First-principles data

Within HSE06//r2SCAN+rVV10, hydroxylated α-quartz SiO2(0001) (9.7 geminal silanols/nm²) after adsorption of 5.6 HCl/nm² (periodic surface cell, 1.44 nm² in area) is found to have a valence band maximum of the slab relative to vacuum of -8.46 eV and a LUMO level of the slab relative to vacuum of -2.06 eV.
Within HSE06 on r2SCAN+rVV10 geometries, polar orthorhombic (Pca21) Hf0.5Zr0.5O2 with Ca on 3.12% of the cation sites and compensating vacancies on 1.56% of the O sites (ε = +2% (biaxial), (001) film, Zr16Hf15CaO63 SQS supercell, uniform P reversal, spacer and polar layers trading places) (remark: not checked against measurements; the path passes a structure below both polar states; may be too low, as this method's own top may lie elsewhere) is found to have a transition-state energy for polarization switching, relative to the initial polar state of 8.2 meV per formula unit.
polar orthorhombic (Pca21) Hf0.5Zr0.5O2 with Sc on 6.25% of the cation sites and compensating vacancies on 1.56% of the O sites (coherent with the (111) plane of the polar phase at +3% biaxial strain, in its own most stable orientation, one SQS supercell (Hf15Zr15Sc2O63)) was studied in r2SCAN+rVV10, where its effective coordination of O atoms equals 3.3 and its mean bond distance of O to its bonded neighbours equals 2.145 Å.
Within HISS + transition-state theory with a kT/h prefactor, a threefold-coordinated Si atom with one dangling bond and three O neighbours, near the interface between SiO2 and Si0.75Ge0.25(110) strained to the Si lattice (4.3 Å into the amorphous SiO2 from interface 2, total charge 0, reaction: Si• + H2O → Si-OH + H) (remark: one path at one site in one model; an end point may not be fully relaxed; not checked against measurements) is found to have a log10(kf/s⁻¹) with zero-point energy correction at 125 °C of 8.8, a log10(kf/s⁻¹) with zero-point energy correction at 400 °C of 10.7, a decadic logarithm of the ZPVE-corrected rate constant of the reverse reaction in s⁻¹ at 125 °C of -3.5 and a decadic logarithm of the ZPVE-corrected rate constant of the reverse reaction in s⁻¹ at 400 °C of 3.4.